At the DD-PBE0 on HSE06 geometries level, Cl on C's site next to vanadium (V, which isn't a vacancy) on Si's site in 4H-SiC (P63mc) (4H polytype, charge +2, spin 1, on the quasi-cubic site of C and the quasi-cubic site of Si, about C3v symmetry, nucleus: V with 4 C at 1.98 to 2.41 Å and 1 Cl at 2.35 Å, part of the defect and with the most spin) shows a Voronoi spin population of the atom of 1.730 electrons.
According to HSE06, a defect pair of substitutional Te and substitutional Ge (TeSi–GeSi) in Si (charge +1, spin 1/2, about C3v symmetry, nucleus: Ge with 3 Si at 2.37 to 2.38 Å and 1 Te at 2.73 Å, part of the defect and with the most spin) (remark: probably depends on the cell's size; sensitive to the k-mesh) has a Voronoi spin population of the atom of 0.091 electrons, a s-orbital spin population in the atom's PAW sphere of 0.002 electrons and a local p-channel spin population (PAW-sphere projection) of 0.043 electrons.
At the DD-PBE0 on HSE06 geometries level, Tc incorporated on the Ti sublattice (TcTi) in tetragonal SrTiO3 (I4/mcm, no. 140) (charge +2, spin 1/2, about C1 symmetry, nucleus: Ti with 6 O at 1.89 to 2.01 Å, 3.94 Å from the atom with the most spin) (remark: some of the distortion may be the host's own) shows a Voronoi spin population of the atom of 0.005 electrons.
At the r2SCAN on HSE06 geometries level, a defect pair of a Ge vacancy and substitutional C (VGe–CGe) in Ge (at the measured lattice, charge -2, spin 1, about Cs symmetry, nucleus: Ge with 4 Ge at 2.44 to 2.48 Å, 3.55 Å from the atom with the most spin, mean of 2 alike) shows a Voronoi spin population of the atom of 0.043 electrons.
At the DD-PBE0 on HSE06 geometries level, F on O's site next to Zr on La's site in hexagonal La2O3 (P-3m1) (charge +1, spin 1/2, on the O site with 6 La at a mean 2.73 Å, about C1 symmetry, nucleus: La with 6 O at 2.32 to 2.66 Å and 1 F at 2.76 Å, 4.08 Å from the atom with the most spin) shows a Voronoi spin population of the atom of 0.006 electrons.
According to HSE06, a defect pair of H at an interstitial site and Sn incorporated on the Ge sublattice (H_i–Sn_Ge) in zincblende SiGe (F-43m, no. 216) (an ordered alloy, charge 0, spin 1/2, about C3v symmetry, nucleus: Sn with 4 Si at 2.55 to 2.85 Å, part of the defect and with the most spin) (remark: this charge is never the stable one; sensitive to the k-mesh) has a Voronoi spin population of the atom of 0.262 electrons, a s-orbital spin population in the atom's PAW sphere of 0.036 electrons and a local p-channel spin population (PAW-sphere projection) of 0.150 electrons.
At the PBEsol on HSE06 geometries level, Pt on Ga's site in zinc-blende GaP (F-43m) (charge -2, spin 1/2, about Cs symmetry, nucleus: P with 4 Ga at 2.35 to 2.38 Å, 5.88 Å from the atom with the most spin) shows a Voronoi spin population of the atom of 0.013 electrons.
At the HSE06 level, a defect pair of Hf incorporated on the Ga sublattice and Ca incorporated on the Ga sublattice (HfGa–CaGa) in β-Ga2O3 (C2/m, no. 12) (charge +1, spin 1/2, on the Ga site with 6 O at a mean 2.00 Å and the Ga site with 6 O at a mean 2.00 Å, about C1 symmetry, nucleus: Hf with 6 O at 1.96 to 2.16 Å, part of the defect, 5.16 Å from the atom with the most spin) shows a Voronoi spin population of the atom of 0.000 electrons.
According to r2SCAN on HSE06 geometries, a defect pair of C incorporated on the N sublattice and C incorporated on the N sublattice (CN–CN) in Si2N2O (Cmc2_1, no. 36) (charge 0, spin 1, about C1 symmetry, nucleus: Si with 1 O at 1.63 Å, 2 N at 1.72 to 1.73 Å and 1 C at 1.81 Å, 1.81 Å from the atom with the most spin) has a Voronoi spin population of the atom of 0.013 electrons.
According to r2SCAN on HSE06 geometries, a defect pair of Mg incorporated on the Hf sublattice and C incorporated on the O sublattice (MgHf–CO) in ferroelectric orthorhombic HfO2 (charge +1, spin 1/2, on the O site with 3 Hf at a mean 2.10 Å, about C1 symmetry, nucleus: C with 2 O at 1.39 to 1.41 Å, 1 Mg at 2.22 Å and 1 Hf at 2.26 Å, part of the defect and with the most spin) (remark: the electron may be partly the host's own) has a Voronoi spin population of the atom of 0.573 electrons.
At the DD-PBE0 on HSE06 geometries level, Ca incorporated on the Sn sublattice (CaSn) in tetragonal rutile SnO2 (charge 0, spin 1, about C2v symmetry, nucleus: Sn with 6 O at 1.99 to 2.08 Å, 4.78 Å from the atom with the most spin, mean of 2 alike) shows a Voronoi spin population of the atom of 0.000 electrons.
According to r2SCAN on HSE06 geometries, a defect pair of Zn incorporated on the Al sublattice and C incorporated on the Al sublattice (ZnAl–CAl) in α-Al2O3 (R-3c, no. 167) (charge +1, spin 1/2, about C1 symmetry, nucleus: C with 3 O at 1.28 to 1.30 Å, part of the defect, 2.83 Å from the atom with the most spin) has a Voronoi spin population of the atom of 0.000 electrons.
According to r2SCAN on HSE06 geometries, a defect pair of a C vacancy and substitutional Sn (VC–SnC) in C (Fd-3m, no. 227) (charge +1, spin 1/2, about C2h symmetry, nucleus: C with 3 C at 1.51 Å and 1 Sn at 2.09 Å, with the most spin, mean of 2 alike) has a Voronoi spin population of the atom of 0.225 electrons.
According to PBEsol on HSE06 geometries, B on In's site next to interstitial H in zinc-blende InP (F-43m) (charge 0, spin 1/2, about C3v symmetry, nucleus: In with 4 P at 2.55 to 2.58 Å, 6.67 Å from the atom with the most spin, mean of 3 alike) (remark: this charge is never the stable one) has a Voronoi spin population of the atom of 0.010 electrons.
According to PBEsol on HSE06 geometries, Sc incorporated on the Zr sublattice (ScZr) in baddeleyite (ZrO2) (charge +1, spin 1, about C1 symmetry, nucleus: Sc with 7 O at 2.10 to 2.22 Å, part of the defect, 2.16 Å from the atom with the most spin) (remark: a lower, rearranged state exists) has a Voronoi spin population of the atom of -0.015 electrons.
According to DD-PBE0 on HSE06 geometries, a defect pair of Ti incorporated on the Mg sublattice and B incorporated on the Mg sublattice (TiMg–BMg) in MgO (charge +1, spin 1, about C1 symmetry, nucleus: Ti with 6 O at 2.08 to 2.25 Å, part of the defect and with the most spin) has a Voronoi spin population of the atom of 1.676 electrons.